| crystal | space group | method | result |
|---|---|---|---|
| yttrium monocarbide | C2/m | r2SCAN+rVV10 | average Y Bader charge 1.30 e; average C Bader charge -1.25 e |
| MgSc₂S₃ | P-3m1 | r²SCAN | average Mg Bader charge 1.71 e; average Sc Bader charge 1.63 e; average S Bader charge -1.65 e |
| Nb₆MoPt | Pm-3 | r²SCAN | average Nb Bader charge 0.53 e; average Mo Bader charge -1.04 e; average Pt Bader charge -2.14 e |
| Ir₃Sn₄ | R-3m | r²SCAN | average Ir Bader charge -1.06 e; average Sn Bader charge 0.80 e |
| PbLuCuSeS2 | Cmcm | r²SCAN | average Pb Bader charge 1.12 e; average Lu Bader charge 1.95 e; average Cu Bader charge 0.36 e; average Se Bader charge -1.08 e; average S Bader charge -1.18 e |
| CrCo | Cm | r²SCAN | average Cr Bader charge 0.41 e; average Co Bader charge -0.41 e |
| C₁₆H₁₃ClINO | P-1 | r2SCAN+rVV10 | average C Bader charge 0.10 e; average H Bader charge 0.07 e; average O Bader charge -1.24 e; average N Bader charge -1.29 e; average I Bader charge 0.16 e; average Cl Bader charge -0.23 e |
| ZrPd2Al5 | I4/mmm | r²SCAN | average Zr Bader charge 0.86 e; average Pd Bader charge -2.09 e; average Al Bader charge 0.66 e |
| ScPSe₄ | C2/m | r2SCAN+rVV10 | average Sc Bader charge 1.78 e; average P Bader charge 0.51 e; average Se Bader charge -0.57 e |
| Mn₈Ga₄CN₃ | P-3m1 | r²SCAN | average Mn Bader charge 0.93 e; average Ga Bader charge -0.35 e; average C Bader charge -1.39 e; average N Bader charge -1.55 e |
| C₁₁H₁₂Cl₃NO₃ | P-1 | r2SCAN+rVV10 | average C Bader charge 0.34 e; average H Bader charge 0.15 e; average O Bader charge -1.21 e; average N Bader charge -1.33 e; average Cl Bader charge -0.18 e |
| Y₃Rh₃Zn | Cmcm | r²SCAN | average Y Bader charge 1.61 e; average Rh Bader charge -1.58 e; average Zn Bader charge -0.10 e |
| ScAsS | P4/nmm | r²SCAN | average Sc Bader charge 1.79 e; average As Bader charge -0.51 e; average S Bader charge -1.28 e |
| ScZrNi | Cm | r²SCAN | average Sc Bader charge 1.26 e; average Zr Bader charge 0.58 e; average Ni Bader charge -1.85 e |
| Na₂Mn₂USe₆ | C2/m | r2SCAN+rVV10 | average Na Bader charge 0.85 e; average Mn Bader charge 1.20 e; average U Bader charge 1.99 e; average Se Bader charge -1.01 e |
| Hf₃TaZn₂ | P4/mmm | r²SCAN | average Hf Bader charge 1.01 e; average Ta Bader charge -0.85 e; average Zn Bader charge -1.10 e |
| Y₅Ni₂As | I4/mcm | r²SCAN | average Y Bader charge 1.32 e; average Ni Bader charge -2.15 e; average As Bader charge -2.14 e |
| Mg₁₄NbSn | Amm2 | r²SCAN | average Mg Bader charge 0.53 e; average Nb Bader charge -4.07 e; average Sn Bader charge -2.42 e |
| Sc₅Ni₃ | P6₃/mcm | r²SCAN | average Sc Bader charge 1.28 e; average Ni Bader charge -2.05 e |
| V₅Pt₄Ga | P4/mmm | r²SCAN | average V Bader charge 1.03 e; average Pt Bader charge -1.12 e; average Ga Bader charge -0.68 e |
| ScAl₂CON | R-3m | r²SCAN | average Sc Bader charge 1.95 e; average Al Bader charge 2.44 e; average C Bader charge -2.82 e; average O Bader charge -1.51 e; average N Bader charge -2.50 e |
| BaSr₄Ag | P2₁/m | r²SCAN | average Ba Bader charge 0.59 e; average Sr Bader charge 0.44 e; average Ag Bader charge -2.34 e |
| Pt₅Zn₂Al | Pbam | r²SCAN | average Pt Bader charge -0.74 e; average Zn Bader charge 0.75 e; average Al Bader charge 2.21 e |
| MgTe | Pmmn | r2SCAN+rVV10 | average Mg Bader charge 1.61 e; average Te Bader charge -1.61 e |